DFT (PBEsol) gives the open [112̄] step on the (111) surface of scandium trialuminide (L12 structure, unreconstructed, one layer high, from the vicinal (132) surface with terraces 5.8 Å wide, second lowest-energy edge termination in PBEsol at midway chemical potentials, whose least coordinated atom is Al with 6 neighbours, with 0.33 fewer Sc atoms per period than the crystal and its terraces would have) (remark: rough, as it depends on the slab's thickness; such dipoles came out smaller than the few measured ones) a step dipole moment per period (positive if it lowers the work function) of -0.033 D.
HSE06 hybrid DFT gives Cl interstitial in amorphous InGaZnO₄ (at a site where it rests at charge -1 as a chloride ion, with Cl bonded to Ga at 2.50 Å, In at 2.66 Å, Zn at 2.77 Å, In at 2.96 Å, Fermi level at the conduction band minimum, against ½Cl2) (remark: a learned potential made the glass; not checked against measurements; one site in one model) a formation energy (charge -1) of -0.74 eV.
PBEsol ΔSCF on r2SCAN+rVV10 geometries gives a surface Rh atom (bonded to 9 Rh, and to Cl of the adsorbate; level with the adsorbate-free surface's top heavy atom; one of 3 alike) beside reacted SiMe3Cl (split into C2H6Si (on Rh), CH3 (on Rh) and Cl (on Rh)) on Rh(111) (clean surface) (coverage 1.01 per nm²) (remark: its lab check passed, but had no case like this; other products may be lower) a core-level Rh 3d5/2 binding energy (from the Fermi level, calibrated to one measured line) of 306.86 eV and a core-level Rh 3d5/2 binding-energy shift (relative to the substrate's own line) of -0.36 eV.
RPBE//r2SCAN+rVV10 predicts that the reaction 1/2 Cl2(g) → Cl(surface) on rearranged form of bare C54-TiSi2(001), after adsorbing 5.1 Cl per nm² (1.57 nm² cell) (remark: not checked against measurements; a rebuilt layer, which a real surface needn't reach) has a mean reaction energy (from zero up to this coverage) of -2.31 eV and a mean reaction energy (from 3.8 per nm² up to this coverage) of -2.26 eV.
transition-state theory on RPBE//r2SCAN+rVV10 gives the reaction GeH4(g) + Cl* → H* + GeH3Cl(g) (exchange with a surface group; the two bonds swap partners) at a surface Ge atom on Ge(111):Cl (1.25 nm² cell) (remark: not checked against measurements) a log10 of the rate of crossing the barrier in s⁻¹ (from the gas at 1 Torr, per free site, 300 °C) of -18.1, a log10 of the rate of crossing the barrier in s⁻¹ (from the gas at 1 Torr, per free site, 400 °C) of -15.0 and a log10 of the rate of crossing the barrier in s⁻¹ (from the gas at 1 Torr, per free site, 500 °C) of -12.7.
HISS predicts that a ruthenium-on-hafnium substitution in m-hafnia (net spin 1 μB at charge -1 and 0 μB at charge -2) has a mass-weighted displacement ΔQ between the charge states (-1/-2) of 1.80 amu^½ Å and a largest displacement of an atom between the charge states (-1/-2) of 0.13 Å.
transition-state theory on rev-vdW-DF2//r2SCAN+rVV10 predicts that the reaction Mo(MeCp)(CO)2(NO) → O* + C8H7MoNO2* (Mo(MeCp)(CO)2(NO) = dicarbonyl(methylcyclopentadienyl)(nitrosyl)molybdenum) at a full inhibitor layer of bis(dimethylamino)dimethylsilane (bound by SiMe2(NMe2)2 → SiC4H12N* + C2H6N*; 1.3 per nm²), less one molecule per cell, on bare W(110) slab (1.48 nm² cell, gas at 10 Pa) (remark: not checked against measurements; an upper limit; with estimated vibrations) has a log10 of the reaction probability per collision (250 °C) of 0.0.
transition-state theory on rev-vdW-DF2//r2SCAN+rVV10 gives (2,4-dimethylpentadienyl)(ethylcyclopentadienyl)ruthenium adsorbed on a-SiO₂ with an OH site density of 4.1 sites/nm² (1.45 nm² cell, gas at 10 Pa) (remark: not checked against measurements; one patch of a glass that a learned potential made; the slab has a lower form) a log10 of the equilibrium fractional coverage by the intact molecule, ignoring reactions (250 °C) of -4.5.
CCSD(T)//ωB97X-D3(BJ) gives the gas-phase ion-pair formation e⁻ + Li(dmae) → Li⁺ + dmae⁻ + e⁻ (dmae: 2-dimethylaminoethoxo) (remark: not checked against measurements) a thermochemical threshold energy at 0 K of 7.93 eV.
HSE06 hybrid DFT predicts that an O vacancy near the interface of amorphous HfO2 on amorphous SiO2 (5.4 Å into the amorphous SiO2 from interface 1, total charge +1, reaction: Si-H-Si → Si-Si + H on a nearby anion) (remark: one path at one site in one model; not checked against measurements) has a forward barrier of 2.09 eV, a reverse barrier of 2.32 eV and a reaction energy (final less initial state) of -0.23 eV.
ωB97M-V//ωB97X-D3(BJ) gives the gas-phase dissociation In(allyl)2⁺ → In(allyl)⁺ + allyl (remark: not checked against measurements) a dissociation energy at 0 K of 1.23 eV.
HSE06 hybrid DFT gives interstitial As in MgO (Fm-3m) (in the lowest form on its migration path) (remark: not checked against measurements) a lowest principal value of the elastic dipole (positive if it expands the crystal) (charge +3, Fermi level at the valence band top) of 31.5 eV, a middle principal value of the elastic dipole (positive if it expands the crystal) (charge +3, Fermi level at the valence band top) of 31.5 eV and a highest principal value of the elastic dipole (positive if it expands the crystal) (charge +3, Fermi level at the valence band top) of 41.4 eV.
r2SCAN + transition-state theory with a kT/h prefactor predicts that a dangling bond on an N atom bonded to two Si, near Si₃N₄/polar-GaN interfaces (3.3 Å into the amorphous Si3N4 from interface 2, the N face, (000-1), of GaN against Si3N4, total charge 0, reaction: N-H → bare N + H on a nearby anion) (remark: one path at one site in one model; not checked against measurements) has a log10 of the zero-point-corrected reverse rate per second (at 125 °C) of 9.0 and a log10 of the zero-point-corrected reverse rate per second (at 400 °C) of 10.9.
rev-vdW-DF2 predicts that the decomposition of adsorbed SiHN(C(CH₃)(NCH₃))(CH₃) to adsorbed N,N'-dimethylacetamidinate and adsorbed SiH over Ru(101̄1) (Me-amd: N,N'-dimethylacetamidinate) (remark: this method missed its lab check) has an activation barrier from the adsorbed reactant of 0.37 eV.
PBEsol ΔSCF on r2SCAN+rVV10 geometries predicts that a surface Si atom (bonded to 3 N, and to O of the adsorbate; 1.4 Å below the adsorbate-free surface's top heavy atom) beside reacted MeCHO (turned into C2H6NO (with NH2 from the slab, on Si)) on (0001) face of beta-Si₃N₄ bearing 6.0 NH₂ and 6.0 NH species per square nanometre (coverage 0.67 per nm²) (remark: its lab check passed, but had no case like this; other products may be lower) has a core-level Si 2p3/2 binding energy (from the vacuum level of the adsorbate-free surface, calibrated to one measured line) of 104.86 eV and a core-level Si 2p3/2 binding-energy shift (relative to the substrate's own line) of 0.31 eV.
rev-vdW-DF2 predicts that the reaction 3 MoCl5(g) + 6 SiH3CH3(g) → Mo3Si(s) + 5 SiCl3CH3(g) + 17/2 H2(g) + CH4(g) (remark: this method missed its lab check, putting depositions too far uphill) has an electronic reaction energy of -12.78 eV, a reaction free energy with each gas at 1 bar (200 °C) of -15.18 eV, a reaction free energy with each gas at 1 bar (300 °C) of -15.63 eV and a reaction free energy with each gas at 1 bar (400 °C) of -16.10 eV.
r2SCAN-D4//ωB97X-D3(BJ) gives gaseous PtO (name: platinum monoxide) (remark: not checked against measurements; includes a large, rough spin-orbit shift) a vertical electron affinity of 2.06 eV, an adiabatic electron affinity of 2.08 eV and an anion vertical detachment energy of 2.15 eV.
rev-vdW-DF2//r2SCAN+rVV10 predicts that the reaction O-H* + Mo(NtBu)2(NMe2)2 → O-Mo(NtBu)2(NMe2)* + HNMe2 (Mo(NtBu)2(NMe2)2 = bis(tert-butylimido)bis(dimethylamido)molybdenum) at a full inhibitor layer of ethanol (bound by EtOH + OH* → C2H5O* + H2O; 5.4 per nm²) on amorphous Al2O3 with 7.2 OH per nm² (1.11 nm² cell) (remark: not checked against measurements; a surface atom is drawn up, over an unknown barrier; one patch of a glass that a learned potential made; the slab has a lower form) has a reaction energy (from the separated reactants to the adsorbed products) of 1.29 eV.
HSE06-D3//r2SCAN+rVV10 predicts that H2O adsorbed on bare α-MoO3(010) (coverage 0.77 per nm², intact) has an adsorption energy (negative if bound) of -0.25 eV.
r2SCAN-D4//ωB97X-D3(BJ) gives the gas-phase dissociative ionization e⁻ + ZnH(vinyl) → ZnH⁺ + C2H3 + 2 e⁻ (remark: not checked against measurements) a thermochemical threshold energy at 0 K of 11.32 eV.
rev-vdW-DF2 gives CH₂CHCHCH_ads → CHCHCHCH_ads + H_ads on silicon-terminated tetragonal MoSi₂(112) (remark: this method missed its lab check; the surface itself rearranges) an activation barrier from the adsorbed reactant of 1.50 eV.
rev-vdW-DF2 gives the elementary step TaBr₃* + * → TaBr₂* + Br* on TaSi₂(101̄2) with Si termination a Ta-Br distance in the transition state (breaking bond) of 3.26 Å, a magnitude of the transition state's imaginary frequency (rigid slab) of 68 cm-1, a net Bader charge on the adsorbate in the transition state of -0.34 e and a zero-point correction to the forward barrier of -0.01 eV.
r2SCAN meta-GGA gives the tetragonal (P42/nmc) phase of Hf₀.₅Zr₀.₅O₂ doped with Gd on 6.25% of cation sites, with 1.56% of the O sites vacant for charge compensation (clamped to the polar phase's (111) plane at -2% biaxial strain, in its own lowest orientation, one quasi-random Hf15Zr15Gd2O63 cell) (remark: the same calculation in r2SCAN+rVV10 missed its lab check; the tetragonal cell is distorted, and is tetragonal only on average) a mean static permittivity (at fixed strain) of 28.9, a static permittivity normal to the film (at fixed strain, with its fourfold axis at about 55° to the film's normal) of 30.2, a lowest principal static permittivity (at fixed strain) of 20.0, a middle principal static permittivity (at fixed strain) of 31.7 and a highest principal static permittivity (at fixed strain) of 34.9.
ωB97M-V/SMD//B3LYP-D4 with no outer waters gives the aqueous conversion of [Cu(C2H8N2)2(H2O)2]²⁺ (octahedral, doublet, ligand bound by 4 amine N) to [Cu(C2H8N2)2(H2O)]²⁺ (square pyramidal, doublet, ligand bound by 4 amine N) (balanced by liquid water; ligand, in any protonation state: ethylenediamine) (remark: not checked against measurements) a standard Gibbs energy change at 25 °C of -3.2 kJ/mol.
r2SCAN meta-GGA predicts that a phosphorus-on-silicon substitution neighboring a carbon vacancy defect in 4H-silicon carbide (4H polytype, charge +1, on the C site with 4 Si at 1.88 to 1.90 Å and the Si site with 4 C at 1.89 to 1.90 Å, atom: C with 1 P at 1.86 Å and 3 Si at 1.88 to 1.90 Å, 1.9 Å from the defect) (remark: the vacancy's electrons may be shared out unevenly) has a Bader charge of C (ground state) of -2.46 e and a change in the Bader charge of C (from the perfect crystal) of 0.27 e.
ωB97M-V on a saddle from the learned potential OrbMol-v2 gives the gas-phase ligand exchange WH2Cp2 + AlH3 → WH3Cp + AlH2Cp (remark: not checked against measurements; DFT didn't confirm this saddle; strong spin-orbit coupling is left out) a transition-state electronic energy relative to the separated reactants (singlet path, step 2 of 2) of 38.4 kJ/mol.
r2SCAN+rVV10//rev-vdW-DF2 gives CH2NH adsorbed on Al/Rh-terminated RhAl(110) (remark: the same calculation in rev-vdW-DF2 missed its lab check on binding energies) a harmonic free energy of adsorption at 10 Pa (200 °C) of -0.19 eV, a harmonic free energy of adsorption at 10 Pa (300 °C) of 0.08 eV and a harmonic free energy of adsorption at 10 Pa (400 °C) of 0.35 eV.
r2SCAN+rVV10 predicts that the reaction Ta-O + HF → Ta-F + H-O of one molecule with one Ta-O bond in amorphous phase of Ta₂O₅ (at one 2.06 Å bond picked for a low transition state, with the attacked Ta bonded to 5 O, and the leaving O to 2 Ta at an angle of 139° to the bond, with the molecule beside it, before it reacts) (remark: a learned potential made the glass; other bonds change too) has a distance from the attacked Ta to the leaving O of 2.07 Å, a distance from the attacked Ta to the molecule's F of 2.99 Å, a distance from the molecule's F to the transferred H of 0.99 Å and a distance from the leaving O to the transferred H of 2.48 Å.
DD-RSH-CAM gives an aluminum-on-indium substitution in c-indium(III) oxide (on the 8a site with 6 O neighbours at a mean 2.18 Å) (remark: the carriers may be the host's own; a charge may not be stable; a further charge may be stable) a highest stable charge of 2 e.
ωB97M-V//ωB97X-D3(BJ) gives the gas-phase reaction Mo(MeCp)(CO)(NO) + B(OH)(OSiH3)2 → MoH(OB(OSiH3)2)(MeCp)(CO)(NO) (second reactant: a molecular model of boron's hydroxyl; surface modeled: silica) a Eckart tunneling factor at the highest transition state (100 °C) of 1, a Eckart tunneling factor at the highest transition state (200 °C) of 1, a Eckart tunneling factor at the highest transition state (300 °C) of 1 and a Eckart tunneling factor at the highest transition state (400 °C) of 1.
RPBE-D3//r2SCAN+rVV10 predicts that N₂O adsorbed at the bare (1̄11) face of monoclinic ZrO₂ (coverage 0.75 per nm², intact) has an adsorption energy (negative if bound) of -0.30 eV.
PBE0-D3(BJ) predicts that gaseous GaEt3(NH3) has a Ga-C distance (centre to ligand) of 1.991 Å, a Ga-N distance (centre to ligand) of 2.194 Å, an intrinsic atomic orbital charge on the central Ga of 0.78 e and a Bader charge on the central Ga of 1.34 e.